Computed values

## trigonal Fe2Mn (P-3m1), (0001) surface plane, 9.5 Å thin film
DFT-PBE results
remark: doubtful: it includes the strain energy of another functional's geometry
surface energy: 2.9 J/m^2